Task: estimate the HSE06 result for orthorhombic Rh3LaSi2 in Imma (r2SCAN-optimized geometry with lattice parameters c < a < b).
Answer: areal ballistic conductance for transport normal to the (001) plane 0.132 ×10¹⁵ S/m², areal ballistic conductance for transport normal to the (100) plane 0.215 ×10¹⁵ S/m², areal ballistic conductance for transport normal to the (010) plane 0.161 ×10¹⁵ S/m², areal ballistic conductance for transport normal to the (110) plane 0.209 ×10¹⁵ S/m², areal ballistic conductance for transport normal to the (101) plane 0.181 ×10¹⁵ S/m² and areal ballistic conductance for transport normal to the (011) plane 0.143 ×10¹⁵ S/m²

Task: estimate the transition-state theory on ωB97M-V//r²SCAN+rVV10 result for dimethylbis(methylcyclopentadienyl)hafnium adsorbed on amorphous HfO2 with 6.7 OH per nm² (1.19 nm² cell, gas at 10 Pa) (remark: not checked against measurements; crowded by its periodic images; one patch of a glass that a learned potential made).
Answer: log10(θ) at adsorption-desorption equilibrium for the intact molecule, 250 °C, reactions ignored -0.3